First-principles data

* Au2Rb2IBr5 in P1: PBE (remark: doubtful: it includes the strain energy of another functional's geometry) energy of mixing from RbAuI3 and RbAuBr3 in the C2/m structure 0.277 meV/atom